Computed values

Formula, Space group, Functional, Remark, Result
MgCdAl4O8, F-43m, PET-MAD-S 1.6 (machine-learned potential), -, shear modulus (Hill average) 83.37 GPa; Young's modulus (Hill average) 217.9 GPa; elastic constant C11 250.9 GPa; elastic constant C12 156.1 GPa; elastic constant C44 121.6 GPa; Poisson's ratio (Hill average) 0.306
BaMgTe2, R-3m, PET-OMAD-S (machine-learned potential), -, shear modulus (Hill average) 18.70 GPa; Young's modulus (Hill average) 48.23 GPa; elastic constant C11 58.23 GPa; elastic constant C12 26.71 GPa; elastic constant C13 26.96 GPa; elastic constant C33 66.45 GPa
InAlPAs, P-4m2, r2SCAN, -, shear modulus (Hill average) 38.95 GPa; Young's modulus (Hill average) 99.18 GPa; elastic constant C11 133.7 GPa; elastic constant C12 30.31 GPa; elastic constant C13 55.33 GPa
Au2InAg2Sb, P-4m2, PET-OMAD-S (machine-learned potential), -, shear modulus (Hill average) 7.48 GPa; Young's modulus (Hill average) 21.81 GPa; elastic constant C11 90.36 GPa; elastic constant C12 82.25 GPa; elastic constant C13 80.89 GPa; elastic constant C33 102.0 GPa
Cu2NiSiS4, I-42m, SevenNet-l3i5 (machine-learned potential), not the ground state, shear modulus (Hill average) 24.94 GPa; Young's modulus (Hill average) 68.06 GPa; elastic constant C11 102.2 GPa; elastic constant C12 75.29 GPa; elastic constant C13 72.97 GPa; elastic constant C33 105.4 GPa
Nb2Mo2CN3, P3m1, PET-MAD-S 1.6 (machine-learned potential), -, shear modulus (Hill average) 182.8 GPa; Young's modulus (Hill average) 444.9 GPa; elastic constant C11 468.7 GPa; elastic constant C12 157.2 GPa; elastic constant C13 135.1 GPa; elastic constant C33 571.0 GPa
RbLiHgSe2, I-4m2, PET-OMAD-S (machine-learned potential), -, shear modulus (Hill average) 12.25 GPa; Young's modulus (Hill average) 31.38 GPa; elastic constant C11 54.04 GPa; elastic constant C12 8.97 GPa; elastic constant C13 14.08 GPa; elastic constant C33 34.94 GPa
YScPt4Al2, P-6m2, PET-OMat-S (machine-learned potential), -, shear modulus (Hill average) 49.04 GPa; Young's modulus (Hill average) 131.2 GPa; elastic constant C11 211.4 GPa; elastic constant C12 117.7 GPa; elastic constant C13 89.30 GPa; elastic constant C33 199.0 GPa
Zn5S2SeTe2, R3m, Stillinger-Weber (force field), -, shear modulus (Hill average) 35.39 GPa; Young's modulus (Hill average) 94.49 GPa; elastic constant C11 169.2 GPa; elastic constant C12 84.65 GPa; elastic constant C13 61.44 GPa; elastic constant C33 123.9 GPa
Ba2HFCl2, P-4m2, PBEsol, -, shear modulus (Hill average) 20.17 GPa; Young's modulus (Hill average) 52.36 GPa; elastic constant C11 74.04 GPa; elastic constant C12 24.52 GPa; elastic constant C13 33.43 GPa
MgYPdAg, F-43m, SevenNet-0 (machine-learned potential), -, shear modulus (Hill average) 12.95 GPa; Young's modulus (Hill average) 36.66 GPa; Poisson's ratio (Hill average) 0.415; longitudinal speed of sound in a polycrystal 3.678 km/s; transverse speed of sound in a polycrystal 1.399 km/s; elastic Debye temperature 172.5 K
Ti2SiO6, C2, PBEsol, -, shear modulus (Hill average) 16.85 GPa; Young's modulus (Hill average) 39.29 GPa; highest zone-centre vibration of the computed cell 1049 cm⁻¹; energy of mixing from SiO2 and TiO2 in the P3221 structure 4.556 meV/atom; Poisson's ratio (Hill average) 0.166; longitudinal speed of sound in a polycrystal 4.278 km/s
SnHfO3, R3m, PET-OMAD-S (machine-learned potential), -, shear modulus (Hill average) 55.35 GPa; Young's modulus (Hill average) 145.1 GPa; elastic constant C11 243.6 GPa; elastic constant C12 122.3 GPa; elastic constant C13 75.75 GPa; elastic constant C33 160.4 GPa
Mn6ZnGaSn4, P6/mmm, r2SCAN, doubtful, shear modulus (Hill average) 43.71 GPa; Young's modulus (Hill average) 105.3 GPa; elastic constant C11 129.4 GPa; elastic constant C12 35.76 GPa; elastic constant C13 20.30 GPa; elastic constant C33 124.8 GPa
InAlSb2, P3m1, PBEsol, -, shear modulus (Hill average) 24.15 GPa; Young's modulus (Hill average) 62.01 GPa; elastic constant C11 83.09 GPa; elastic constant C12 33.55 GPa; elastic constant C13 24.86 GPa
Hf2NbAs, P4/mmm, PET-OMat-S (machine-learned potential), -, shear modulus (Hill average) 62.39 GPa; Young's modulus (Hill average) 161.2 GPa; elastic constant C11 215.7 GPa; elastic constant C12 110.3 GPa; elastic constant C13 73.59 GPa; elastic constant C33 219.9 GPa
NaB2NbO6, R-3, MACE-MPA-0 (machine-learned potential), -, shear modulus (Hill average) 32.57 GPa; Young's modulus (Hill average) 80.93 GPa; elastic constant C11 176.0 GPa; elastic constant C12 18.47 GPa; elastic constant C13 18.79 GPa; elastic constant C33 61.41 GPa
MgIn2GeN4, Pm, SevenNet-0 (machine-learned potential), -, shear modulus (Hill average) 55.86 GPa; Young's modulus (Hill average) 145.7 GPa; Poisson's ratio (Hill average) 0.304; longitudinal speed of sound in a polycrystal 5.965 km/s; transverse speed of sound in a polycrystal 3.165 km/s; elastic Debye temperature 434.5 K
Li2Ba2ZrSeS4, C2/m, PET-OMat-S (machine-learned potential), -, shear modulus (Hill average) 25.47 GPa; Young's modulus (Hill average) 62.94 GPa; highest zone-centre vibration of the computed cell 393.3 cm⁻¹; energy of mixing from Li2Ba2ZrS5 and Li2Ba2ZrSe5 in the C2/m structure 4.126 meV/atom; Poisson's ratio (Hill average) 0.235; longitudinal speed of sound in a polycrystal 4.335 km/s
Lu4SnC2P, P-6m2, PET-OMat-S (machine-learned potential), -, shear modulus (Hill average) 50.02 GPa; Young's modulus (Hill average) 125.8 GPa; elastic constant C11 153.2 GPa; elastic constant C12 55.98 GPa; elastic constant C13 47.45 GPa; elastic constant C33 170.0 GPa
La2Y2Pt2O, I4/mmm, PBEsol, -, shear modulus (Hill average) 29.90 GPa; Young's modulus (Hill average) 81.37 GPa; elastic constant C11 140.4 GPa; elastic constant C12 67.30 GPa; elastic constant C13 77.19 GPa; elastic constant C33 154.2 GPa
AuPd2In, P4/mmm, PET-OMAD-S (machine-learned potential), -, shear modulus (Hill average) 50.91 GPa; Young's modulus (Hill average) 137.7 GPa; elastic constant C11 212.2 GPa; elastic constant C12 110.5 GPa; elastic constant C13 140.5 GPa; elastic constant C33 186.5 GPa
CrNi5, P4/mmm, MEAM (force field), -, shear modulus (Hill average) 82.08 GPa; Young's modulus (Hill average) 214.5 GPa; elastic constant C11 324.4 GPa; elastic constant C12 79.64 GPa; elastic constant C13 152.8 GPa; elastic constant C33 246.1 GPa
Ni6In5Sn, R32, SevenNet-l3i5 (machine-learned potential), -, shear modulus (Hill average) 22.73 GPa; Young's modulus (Hill average) 63.59 GPa; highest zone-centre vibration of the computed cell 220.7 cm⁻¹; energy of mixing from NiSn and NiIn in the P63/mmc structure -4.909 meV/atom; Poisson's ratio (Hill average) 0.399